Calculated properties

With HSE06 (partly with r2SCAN force constants) + T-matrix and Boltzmann transport, we obtain for H on C's site in 4H-SiC in P63mc (4H polytype, quasi-cubic (k) C site, charge -1, H relaxed off the site, no free-carrier scattering, 1e20 defects/cm³) (remark: the same calculation in r2SCAN missed its lab check on dopants that give free carriers; the defect's scattering is probably a little low; from a small supercell, whose images affect the defect strongly; rough, as an atom is too loosely held to be harmonic) a mean phonon-defect scattering rate from the force-constant change alone (2 THz) of 430 ns⁻¹, a mean phonon-defect scattering rate from the force-constant change alone (3 THz) of 57 ns⁻¹, a mean phonon-defect scattering rate from the force-constant change alone (4 THz) of 54 ns⁻¹, a mean phonon-defect scattering rate from the force-constant change alone (6 THz) of 180 ns⁻¹, a mean phonon-defect scattering rate from the force-constant change alone (8 THz) of 120 ns⁻¹ and a mean phonon-defect scattering rate from the force-constant change alone (12 THz) of 130 ns⁻¹.
Calculations on La(C) in C (carbon) in Fd-3m (neutral, 1 unpaired electron, 1e20 defects/cm³) with HSE06 (partly with r2SCAN force constants) + T-matrix and Boltzmann transport (remark: the same calculation in r2SCAN missed its lab check; leaves out scattering by the defect's spin or reorientation; rough, as its electronic state depends on the k-points; the force constants are rough) yield a mean phonon-defect scattering rate from the force-constant change alone (4 THz) of 0.84 ns⁻¹, a mean phonon-defect scattering rate from the force-constant change alone (6 THz) of 4.9 ns⁻¹, a mean phonon-defect scattering rate from the force-constant change alone (8 THz) of 21 ns⁻¹, a mean phonon-defect scattering rate from the force-constant change alone (12 THz) of 290 ns⁻¹, a mean phonon-defect scattering rate from the force-constant change alone (16 THz) of 200 ns⁻¹ and a mean phonon-defect scattering rate from the force-constant change alone (24 THz) of 150 ns⁻¹.